Simulation summary

crystal  space group  system  method  remark  result
GaP (gallium phosphide)  -  $\mathrm{Cd_{Ga}}$–$\mathrm{O_{P}}$, charge -1, spin 1/2, about C3v symmetry, nucleus: P with 4 Ga at 2.36 to 2.38 Å, 6.08 Å from the atom with the most spin, mean of 6 alike  r²SCAN on HSE06 geometries  this charge is never the stable one; probably depends on the cell's size; the isotropic part lacks core polarization  ³¹P isotropic hyperfine interaction a$_{iso}$ 63.3 MHz; b(³¹P) (A∥ = a + 2b) 1.93 MHz
wurtzite AlN  P63mc  Mo on Al's site, net spin 1 μB at charge +2 and 2 μB at charge +1  HISS  such barriers missed their lab check, and real ones can be far lower  hole capture barrier from Marcus theory (initial charge state +1) 0.30 eV
TiAlN$_{2}$  I4$_{1}$/amd  S diffusing interstitially, at rest S takes a site of N and pushes that atom out, in the fastest direction, within the (001) plane, under 1 bar each of H2S and H2, as if the solution stayed dilute and no compound formed  RPBE + harmonic transition-state theory on rescaled r²SCAN geometries and vibrations  not checked against measurements; the small cell strains the interstitial, raising its energy; the small cell strains the saddle, raising its energy; one saddle of the network is mostly a move of host atoms, with an assumed prefactor; a lower path may have been missed  log₁₀ of the permeability Φ (atoms m⁻¹ s⁻¹) at 100 °C -106.2; log₁₀ of the permeability Φ (atoms m⁻¹ s⁻¹) at 400 °C -50.3; log₁₀ of the permeability Φ (atoms m⁻¹ s⁻¹) at 800 °C -24.2
reaction in which Br2 in water oxidizes the aluminum–phosphorus bond of the AlP model cluster AlCl2(H2O)-PH2  -  with 3 extra water molecules treated explicitly, 1 mol L⁻¹ etchant, oxidation via a multistep mechanism  LC-ωPBE-D3(BJ)/SMD//B3LYP-D4  this method missed its lab check; rough, as its top isn't a saddle; the metal has fewer neighbors than in many solids, so may react far more easily than its film; the metal may hold too few waters; ωB97M-V's barriers on metals are below measured ones  ΔG‡(25 °C, largest rise from reactants or any earlier minimum) 13.1 kJ/mol; log10 of the Eyring rate constant per bond (s⁻¹) at 25 °C and 1 M etchant 10.5
Si$_{2}$Cl$_{6}$* → SiCl$_{2}$SiCl$_{3}$* + Cl* on Si-terminated IrSi(011) (b < a < c) with 5.1 F nm⁻² preadsorbed  -  1.57 nm² cell  RPBE//rev-vdW-DF2  the saddle has no imaginary mode on a rigid slab; the reactant is unbound in this method, so this means little  activation energy (E$_{a}$) relative to the adsorbed reactant state 2.38 eV
GaAs (gallium arsenide)  -  $\mathrm{Mg_{Ga}}$–$\mathrm{Li_{i}}$, charge 0, C2v symmetry  RPBE at r²SCAN's lattice  -  average distance between the defect Li and its 4 neighbouring As atoms in a supercell of 64 lattice sites sampled at a single k-point 2.503 Å; average distance between the defect Mg and its 4 neighbouring As atoms in a supercell of 64 lattice sites sampled at a single k-point 2.532 Å
amorphous InGaO_x (In/Ga = 1/5)  -  O atom (bonded to 3 Ga; 2.48 Å from the defect) at interstitial H (charge -1; as H on metal; nearest metals Ga at 1.6 Å, Ga at 1.9 Å, Ga at 2.6 Å, Ga at 2.9 Å and Ga at 3.0 Å)  LAK on r²SCAN geometries  such values missed their lab check; a learned potential made the glass; usually not the lowest form at this charge  electric quadrupole coupling constant C_Q of the O-17 nucleus 5.51 MHz
beta-gallium oxide  C2/m  $\mathrm{K_{Ga}}$ center, charge +1, spin 3/2, on the Ga site with 4 O at a mean 1.84 Å, about C1 symmetry, nucleus: O with 2 Ga at 1.86 to 1.88 Å and 1 K at 2.31 Å, 3.84 Å from the atom with the most spin  r²SCAN on HSE06 geometries  a lower, rearranged state exists; the sign means little, as η is near 1  ¹⁷O nuclear quadrupole coupling e²Qq/h 10.5 MHz
amorphous Al$_{2}$O$_{3}$ surface with an OH density of 7.2 nm⁻²  -  reaction O-H* + AlMe3 → O-AlMe2* + CH4 (first ligand exchange), 1.11 nm² cell  r²SCAN+rVV10  one patch of a glass that a learned potential made  product-state bond length of the newly formed Al–O bond 1.84 Å
GaN (gallium nitride)  -  $\mathrm{Mn_{Ga}}$–$\mathrm{Li_{i}}$, charge +1, spin 2, about C1 symmetry, nucleus: Ga with 4 N at 1.93 to 1.96 Å, 3.01 Å from the atom with the most spin  DD-PBE0 on HSE06 geometries  the isotropic part lacks core polarization  gallium-69 contact hyperfine constant 14.8 MHz; b(⁶⁹Ga) (axial hf term, A∥ = a + 2b) 1.11 MHz
silyl-transfer reaction WOF$_{4}$ + Si$_{2}$Cl$_{6}$ → WO(SiCl$_{3}$)F$_{3}$ + SiCl$_{3}$F in the gas phase  -  -  r²SCAN-D4//ωB97X-D3(BJ)  not checked against measurements  Δ$_{r}$H(298 K) -2.1 kJ/mol
zircon (ZrSiO$_{4}$)  -  $\mathrm{Ir_{Si}}$ center, in the growth that favours it most, with chemical potentials relative to the elements of -0.66 eV for Ir and -7.11 eV for Si  r²SCAN with HSE06 band edges  not converged with the cell's size; not checked against measurements  E$_{f}$(q = -3, E$_{F}$ = E$_{VBM}$) 17.17 eV; defect formation energy with E$_{F}$ halfway between the VBM and CBM 3.68 eV
solid Mg(tmeda)(hfac)2  -  molecular crystal, space group C2/c, 2 formula units per primitive cell  PBE0-D4//rev-vdW-DF2  the same calculation in rev-vdW-DF2 missed its lab check on differences between like compounds; melting and decomposition are ignored; this method overstates metal-organics' vapor pressures, on average over tenfold  common logarithm of the equilibrium vapor pressure in Pa at 25 °C 2.1; common logarithm of the equilibrium vapor pressure in Pa at 50 °C 3.4; common logarithm of the equilibrium vapor pressure in Pa at 100 °C 5.4; common logarithm of the equilibrium vapor pressure in Pa at 150 °C 7.0; T$_{sub}$ at a vapor pressure of 1 Torr 298 K
an extra S atom in amorphous Ti35Si22N43  -  in one cell, at the most stable site, with nearby atoms Ti 2.42, Ti 2.45, Ti 2.49, Ti 2.59 Å away  r2SCAN  a most stable site has a host atom moved to another place, and a lower one may have been missed; a learned potential made the glass  S Bader charge -1.13 e; approximate partial molar volume of sulfur (per atom) 22.4 Å^3; change in total magnetic moment of the supercell when S is added -0.43 μB; maximum host-atom displacement (N atom) 4.01 Å
bare (110)-oriented molybdenum surface  -  O atom (bonded to C and Hf) of intact adsorbed Hf(OtBu)4, coverage 0.65 per nm²  PBEsol ΔSCF on r²SCAN+rVV10 geometries  not checked against measurements  core-level O 1s binding-energy shift (relative to O bonded to C and Hf in gaseous Hf(OtBu)4, after adding the adsorbate-free surface's work function) -0.42 eV
Si(100)-(2×1) with one F on each dimer atom and adsorbed W(CO)$_{6}$  -  coverage 0.85 per nm², intact  HSE06-D3//r²SCAN+rVV10  not checked against measurements  electronic adsorption energy ΔE$_{ads}$, exothermic negative -0.67 eV
a-InGaZnO (In:Ga:Zn = 1:1:2)  -  Zn atom (neighbours O at 1.94, 1.98 and 2.08 Å; H at 1.66 Å; nearest metal Zn at 2.68 Å; 1.66 Å from the defect) at an O vacancy holding one H (charge +1; as H on metal; the missing O was bonded to 1 In and 2 Zn; nearest metals Zn at 1.9 Å, Zn at 1.9 Å, In at 2.8 Å, Ga at 3.2 Å and Ga at 3.4 Å)  r2SCAN  not checked against measurements; a learned potential made the glass; without the cell's charged background, about 0.2 eV higher per unit of positive charge; with the core hole its sign may differ  Zn 1s XPS binding energy shift (initial-state approximation) referenced to the mean of all Zn sites in the defect-free film 0.79 eV; initial-state chemical shift of the Zn 1s XPS binding energy from the same atom's defect-free value 0.57 eV
Co (cobalt)  Fm$\bar{3}$m  substitutional-interstitial Ti-C pair (Ti on the Co site), 108-site supercell, 2.05 Å apart, sharing 4 host neighbours, C beside 5 Co  r2SCAN  -  atomic magnetic moment of titanium 0.41 μB; atomic magnetic moment of carbon 0.09 μB
hydroxylated m-HfO$_{2}$(001) (7.6 μ-OH per nm²)  -  band of the antisymmetric Hf-O stretch of OH bonded to two Hf (one mode per cell) at the reacting site after the step O-H* + O-MoO2Cl* → (O)2MoO2* + HCl (earlier: MoO2Cl2 binds at O-H and loses Cl as HCl), 1.1 nm² cell  r²SCAN+rVV10  not checked against measurements; the product may have lower forms; less sure, as it couples to atoms that were held  infrared band strength per cell for out-of-plane polarisation 0.7 km/mol
anatase-phase TiO$_{2}$ in which 1 La and 1 Sb replace Ti atoms in a cell of 16 formula units  -  lowest arrangement found, stress-free, space group P1  r²SCAN+rVV10  not checked against measurements; functionals give different space groups  oxygen character of the valence-band-edge states 0.93; titanium character of the valence-band-edge states 0.06; Ti weight at the conduction band minimum (CBM) 0.97
cubic Y2O3  Ia-3  Ni on Y's site, on the Y site with 6 O neighbours at a mean 2.28 Å, net spin 0 μB at charge +1 and 1 μB at charge 0  r2SCAN  this method missed its lab check  E(+/0) - E$_{VBM}$ 0.94 eV; E$_{CBM}$ - E(+/0) 3.73 eV
quartz (silica)  P3$_{2}$21  $\mathrm{Sn_{Si}}$–$\mathrm{H_{i}}$, in its lowest form at each charge  HSE06  not checked against measurements  lowest eigenvalue of the elastic dipole tensor in charge state +1, with the Fermi level at the VBM (positive for lattice expansion) -1.0 eV; middle of the three eigenvalues of the elastic dipole P, charge state q = +1, Fermi level pinned at the VBM, P > 0 for expansion 1.4 eV; most positive principal value of the elastic dipole tensor for charge state +1, Fermi level pinned at the VBM (positive for an expansive defect) 5.3 eV
hafnon (hafnium silicate)  -  $\mathrm{P_{Si}}$–$\mathrm{H_{i}}$, charge -2, atom: Si with 1 H at 1.55 Å, 4 O at 1.73 to 1.78 Å and 1 P at 2.30 Å, 1.5 Å from the defect  PBEsol ΔSCF on r²SCAN geometries  such values missed their lab check; the frozen core may make Si's shifts 10 to 20% too large  Si 2p core-level shift relative to the perfect crystal -1.51 eV
amorphous Si$_{40}$O$_{70}$ cell representing SiOₓ at x = 1.75  -  reaction Si-O + HCl → Si-Cl + H-O of one molecule with one Si-O bond, lowest found in a search over such bonds  rev-vdW-DF2 on r²SCAN+rVV10 geometries  barely checked against measurements; the glass is a bond-switching model; probably about 0.2 eV too low, to judge by coupled cluster on molecules  E(TS) − E(free molecule) − E(empty glass) 0.27 eV